Computed values

Crystal	Symmetry	Case	Method	sum of Hf atomic spin populations [electrons]	sum of O atomic spin populations [electrons]	sum of Si atomic spin populations [electrons]
monoclinic HfO2	#14	O-Si pair (O(i)–Si(Hf)), q = +1, S = 1/2, approximately C1 symmetry	r²SCAN on HSE06 geometries	0.00	1.01	-0.01